DFT results

| Formula | Symmetry | Functional | Remark | E_f [eV atom⁻¹] | experiment |
|---|---|---|---|---|---|
| Cs2PbClBr5 | I4mm | r²SCAN | - | -1.47 | - |
| anhydrous magnesium sulfate | I-4 | MS0 | - | -2.09 | MgSO4 (orthorhombic): formation enthalpy = -1284.9 kJ/mol, or -2.2195 eV/atom (298 K) |
| Zr2Mo2CN3 | Cmmm | r²SCAN | - | -0.90 | - |
| Ca2PdAgP2 | P-6m2 | MACE-MPA-0 (machine-learned potential) | - | -0.87 | - |
| A15 Nb3Bi | - | PET-OMAD-S (machine-learned potential) | - | -0.03 | - |
| TlAlS2 | I4/mcm | HSE06 | - | -0.92 | - |
| Nb4Rh | I4/m | HSE06 | - | -0.28 | - |
| niobium oxydiiodide | C2/m | LDA | doubtful: it includes the strain energy of another functional's geometry | -1.69 | - |
| ordered ZnSe0.6Te0.4 | R3m | LDA | doubtful: it includes the strain energy of another functional's geometry | -0.54 | - |
| Ti6AuTe2 | P-62m | HSE06 | - | -0.46 | - |
| Pd2Ni3Sn2 | R-3m | GGA-PBEsol | - | -0.27 | - |
| BN | Fmm2 | r2SCAN+rVV10 | - | -1.41 | BN (hexagonal (h-BN), P63/mmc): formation enthalpy = -250.91 kJ/mol, or -1.3003 eV/atom (298 K) |
| Ca8Cd3Ag | P422 | PET-MAD-S 1.6 (machine-learned potential) | - | -0.23 | - |
| LiYS2 | I-42d | r²SCAN | - | -1.91 | - |
| Y3PdIn2Al3 | P-62m | optPBE-vdW | - | -0.65 | - |
| Ti2AuC | R-3m | SOGGA | - | -0.69 | - |
| Hg3ZnSTe3 | R3m | LDA | - | -0.21 | - |
| ZnGaSn | Fmmm | PET-OMat-S (machine-learned potential) | doubtful: it relaxed to a cell whose proportions differ from the given one's by over 8% | 0.06 | - |
| defect chalcopyrite manganese selenogallate | - | LDA | - | -0.50 | - |
| lanthanum orthotantalate | C2/m | HSE06 | doubtful: it includes the strain energy of another functional's geometry | -3.31 | - |
| Fr2KLuI6 | Fm-3m | SCAN | doubtful: it includes the strain energy of another functional's geometry | -1.78 | - |
| In7Al | Fm-3m | LAK | - | 0.11 | - |
| PbMgS2 | C2/m | rVV10 | doubtful: it relaxed to a cell whose proportions differ from the given one's by over 8% | -1.09 | - |
| TaSi2C3 | P3m1 | HSE06 | doubtful: it includes the strain energy of another functional's geometry | -0.03 | - |
| La2RuTe | R-3m | PET-OMat-S (machine-learned potential) | - | -0.77 | - |
| NaTlFe2S4 | Cm | PET-OMat-S (machine-learned potential) | not the ground state | -0.53 | - |
| Nb5Pt | Cmmm | HSE06 | - | -0.30 | - |
| Ca4TeSIBr | P2/m | GGA-PBEsol | - | -1.61 | - |
| Li2AuAs | P6_3/mmc | HSE06 | - | -0.63 | - |
| scandium orthoniobate | Cmc2_1 | r²SCAN | - | -3.23 | - |
| Sb4Se4TeS | P2/m | LDA | - | -0.22 | - |
| YTiO | P4/nmm | rSCAN | doubtful: it includes the strain energy of another functional's geometry | -2.10 | - |